First-principles data

## oxygen vacancy in amorphous gallium–zinc oxide (Ga:Zn atomic ratio 1:5), N = 150 atoms, sample 3, E_F − E_CBM = 0, with respect to ½O2
r²SCAN results
remark: a learned potential made the glass; not checked against measurements
lowest defect formation energy over all sites, charge state +2: 2.66 eV
lowest defect formation energy over all sites, charge state 0: 2.62 eV

## α-cristobalite SiO2(101) slab with 4.9 single Si–OH groups per square nanometer of surface, reaction O-WF5* + H → O-WF4* + HF (ligand's removal by a hydrogen atom; following O-H* + WF6 → O-WF5* + HF; the grafted W is bonded to one O of the surface), computational cell spanning 1.63 nm^2
transition-state theory on HSE06-D3(BJ)//r²SCAN+rVV10 results
remark: not checked against measurements
log10 of the pseudo-first-order rate constant (s⁻¹) for reaction of a free site with the gas at 1 Torr and 100 °C: -1.2
log10 of the pseudo-first-order rate constant (s⁻¹) for reaction of a free site with the gas at 1 Torr and 200 °C: 0.2
log10 of the pseudo-first-order rate constant (s⁻¹) for reaction of a free site with the gas at 1 Torr and 300 °C: 1.2
log10 of the pseudo-first-order rate constant (s⁻¹) for reaction of a free site with the gas at 1 Torr and 400 °C: 1.8

## Pca2_1 ZrO2 (100) slab in vacuum (6 cation layers), polar axis c, 1×2 cell, bare, doped with 2 N for O and 1 O vacancy per 51 Å² cell, dopants in the second cation layer
one-shot HSE06 on r²SCAN+rVV10 orbitals and geometries results
remark: not checked against measurements; the doped film is only metastable; the k-mesh can miss a band edge
IE (dopant-side face): 7.90 eV
IE (face away from the dopants): 7.72 eV
electron affinity χ on the dopant side: 3.30 eV
electron affinity (EA) at the face farther from the dopants: 3.12 eV
calculated bandgap (counting any surface states): 4.59 eV

## N_O in amorphous In-Ga-Zn-O (In:Ga:Zn = 2:2:1), oxygen site, original nearest neighbors: Zn 1.91 Å, In 2.14 Å, In 2.18 Å, In 2.25 Å
HSE results
remark: a learned potential made the glass; not checked against measurements, and a related check on crystals missed; a single hole may be bound too weakly; one site in one model
U_eff: 0.27 eV

## hydrogen adatom on hydrogen-precovered molybdenum (321) (13.5 × 10¹⁴ preadsorbed atoms/cm²), periodic surface cell of 1.11 square nanometres
rev-vdW-DF2 results
shortest adsorbate-to-substrate H–Mo bond distance: 1.90 Å

## hydrogenated amorphous silicon carbonitride (SiCN:H) with 21% H (modelled as Si46N32C26H28), reaction Si-N + H2O → Si-OH + H-N of one molecule with one Si-N bond, at one 1.81 Å bond picked as typical, with the attacked Si bonded to 3 N and 1 C, and the leaving N to 3 Si at angles of 113° and 121° to the bond
r²SCAN+rVV10 results
remark: the glass is a bond-switching model; this glass's gap and easiest reactions may be those of defects
calculated band gap at Γ of the host cell before the molecule is added: 3.15 eV
calculated Γ–Γ gap of the periodic cell at the reactant-complex geometry: 3.23 eV
calculated product-state energy gap of the cell at the Gamma point: 3.16 eV

## Cd single atom on freestanding graphene with a V_6 hole (one C6 ring removed) edged by 6 substitutional O atoms
HSE06+rVV10 on r²SCAN+rVV10 geometries results
remark: the same calculation in r2SCAN+rVV10 missed its lab check
E_bind at the most favourable binding site, free-atom reference, positive when bound: 0.20 eV
energy at the top of the pass-through barrier, relative to the atom far from the sheet: 0.50 eV
energy at the most stable site relative to an adatom on the pristine sheet: -0.02 eV
energy at the top of the pass-through path measured from the adatom state on the pristine monolayer: 0.68 eV

## gaseous W(CO)3(N2)⁻, doublet, anion of: tricarbonyl(dinitrogen)tungsten
ωB97X-D3(BJ) results
zero-point vibrational energy: 0.851 eV

## GaN (P6_3mc, no. 186), WZ, (0001)[1-100] shear loading, other σ_ij = 0
r²SCAN results
strain perpendicular to the slip plane at a shear strain of 21%: 0.5 %
strain perpendicular to the slip plane at a shear strain of 24.5%: 0.7 %
strain perpendicular to the slip plane at a shear strain of 28%: 0.8 %
strain perpendicular to the slip plane at a shear strain of 31.5%: 0.8 %
strain perpendicular to the slip plane at a shear strain of 33.3%: 0.8 %
strain perpendicular to the slip plane at a shear strain of 35%: 0.9 %

## HfO2/SiO2/Si(001), O atom (bonded to 1 Si at 1.66 Å and 1 P at 1.66 Å with an angle of 148°; bonded to the added P; 0.1 Å into the Si from the Si/SiO2 interface at the channel's upper face) at a Si dangling bond (backed by two Si and one O) with P in place of the Si (charge 0; 0.5 Å into the Si from the Si/SiO2 interface at the channel's upper face) in a stack
r²SCAN ΔSCF on HSE06 geometries results
remark: atoms' shifts narrowly missed their lab check; one small model of the interface
ΔE_B(O 1s) relative to the same atom in the defect-free system: 0.12 eV

## the reaction CH3CHCH2* → CH3CHCH* + H* on Si-terminated TaSi2(10-12)
harmonic transition-state theory on r²SCAN+rVV10//rev-vdW-DF2 results
remark: the same calculation in rev-vdW-DF2 missed its lab check on barriers
log10(k_1/s⁻¹), forward step, T = 200 °C: 5.6
log10(k_1/s⁻¹), forward step, T = 300 °C: 7.0
log10(k_1/s⁻¹), forward step, T = 400 °C: 7.9
log10 k_b (s⁻¹ per site, unit coverages) at 300 °C: 4.4
log10 γ at 300 °C, γ = reaction probability per gas-surface collision: -0.7

## Ru5/MoS2 monolayer, freestanding, with 1 in 16 top S atoms vacant, lowest-energy flat-lying configuration
r²SCAN+rVV10 results
minimum Ru-Ru interatomic distance in the cluster: 2.41 Å
shortest bond length to surface S: 2.13 Å
q_B(cluster): 0.91 e
Σm_Hirshfeld over the cluster atoms (spin only): 3.7 μ_B
E_adh (vs. isolated cluster at its as-adsorbed geometry, positive if bound): 9.42 eV